Calculated properties

| Crystal | System | Functional | Remark | Electron Schottky barrier shift (positive if the effective work function rises) [eV] |
|---|---|---|---|---|
| interstitial H in a heterostructure of amorphous HfO2 between TiN(001) electrodes carrying 5.2 extra O per square nanometre | interface #1, 2.4 Å from the electrode's outermost atomic layer, 8.6×10¹³/cm² | DFT-HSE06 | one site in one model; only its sign was checked against measurements | -0.09 |
| N vacancy in a stack of orthorhombic Hf0.5Zr0.5O2 between TiN(111) electrodes with 5.6 more O per nm² | 1.1 angstrom beneath interface no. 1 within the electrode, bonding partners 6 Ti, 6.3×10¹³ per square centimetre | LAK | one site in one model; the oxide holds a little charge at the Fermi level; only its sign was checked against measurements | 0.02 |
| Cl substituting for O in a stack of amorphous HfO2 sandwiched between Ti3AlC(001) electrodes | site coordinated to 1 Al and 2 Hf, 1.9 Å from the electrode's surface plane at interface 1, 7.2×10¹³ cm⁻² | DFT-PBEsol | one site in one model; includes a wider rearrangement of the stack; the oxide holds a little charge at the Fermi level; only its sign was checked against measurements | -0.02 |
| interstitial O in a stack of amorphous ZrO2 between TiN(001) electrodes | 2.0 Å from the electrode's outer plane at interface 2, 8.6×10¹³ per cm² | LAK | one site in one model; the defect moves or rebonds away from this site; includes a wider rearrangement of the stack; the oxide holds a little charge at the Fermi level; only its sign was checked against measurements | 0.00 |